amorphous indium gallium zinc oxide with an atomic ratio of In:Ga:Zn = 1:1:2, Ga atom (neighbours O at 1.83, 1.84 and 1.97 Å; H at 1.61 Å; nearest metal Zn at 2.93 Å; 1.61 Å from the defect) at an O vacancy holding one H (charge 0; as H on metal; the missing O was bonded to 1 In, 1 Ga and 2 Zn; nearest metals Ga at 1.8 Å, Zn at 2.3 Å, In at 2.5 Å, Zn at 2.5 Å and Ga at 3.4 Å) by DFT (r2SCAN) (remark: not checked against measurements; a learned potential made the glass; this method's Ga and In couplings were 30 to 70% too small in two measured radicals; the isotropic part lacks core polarization; this form is never the stable one in HSE06) → Fermi contact term of the ⁶⁹Ga nucleus 353 MHz, ⁶⁹Ga principal hyperfine coupling (smallest in magnitude) 336 MHz, principal value of A(⁶⁹Ga) with the second-largest magnitude 337 MHz, gallium-69 principal hyperfine parameter A of largest magnitude 386 MHz
amorphous-phase Ga2O3, metal with the most spin at interstitial H (charge 0; with one electron trapped on metals) by DFT (r2SCAN) (remark: not checked against measurements; a learned potential made the glass; this method's Ga and In couplings were 30 to 70% too small in two measured radicals; the isotropic part lacks core polarization; such forms are almost never the stable ones; some sites may ionize in a larger cell) → isotropic ⁶⁹Ga hyperfine coupling (mean over 4 sites where that is Ga) 2732 MHz, isotropic ⁶⁹Ga hyperfine coupling (lowest of 4 sites where that is Ga) 2390 MHz, isotropic ⁶⁹Ga hyperfine coupling (highest of 4 sites where that is Ga) 3252 MHz, scatter (1σ) of the isotropic ⁶⁹Ga hyperfine coupling (over 4 sites where that is Ga) 392 MHz
Ga-Zn-O in the amorphous phase (Ga:Zn at. ratio 5:1), Ga atom (neighbours O at 1.82, 1.87, 1.92 and 1.98 Å; nearest metal Ga at 2.84 Å; 1.67 Å from the defect) at an O vacancy (charge +1; the missing O was bonded to 3 Ga; nearest metals Ga at 1.7 Å, Ga at 1.7 Å, Ga at 1.9 Å, Ga at 3.2 Å and Zn at 3.3 Å) by LAK on r2SCAN geometries (remark: not checked against measurements; a learned potential made the glass; the isotropic part lacks core polarization; this form is never the stable one in HSE06) → Fermi contact term of the ⁶⁹Ga nucleus 564 MHz, ⁶⁹Ga principal hyperfine coupling (smallest in magnitude) 535 MHz, principal value of A(⁶⁹Ga) with the second-largest magnitude 536 MHz, gallium-69 principal hyperfine parameter A of largest magnitude 621 MHz
amorphous indium gallium zinc oxide with an atomic ratio of In:Ga:Zn = 1:4:1, Ga atom (neighbours O at 1.83, 1.86 and 1.96 Å; H at 2.20 Å; nearest metal Ga at 3.01 Å; 1.87 Å from the defect) with the most spin in its sphere at an O vacancy holding two H (charge +1; as H2; the missing O was bonded to 3 Ga; nearest metals Ga at 1.9 Å, Ga at 2.4 Å, Ga at 2.8 Å, Ga at 3.0 Å and Ga at 3.2 Å) by DFT (r2SCAN) (remark: not checked against measurements; a learned potential made the glass; this method's Ga and In couplings were 30 to 70% too small in two measured radicals; the isotropic part lacks core polarization; this form is never the stable one in HSE06) → Fermi contact term of the ⁶⁹Ga nucleus 3440 MHz, ⁶⁹Ga principal hyperfine coupling (smallest in magnitude) 3358 MHz, principal value of A(⁶⁹Ga) with the second-largest magnitude 3359 MHz, gallium-69 principal hyperfine parameter A of largest magnitude 3602 MHz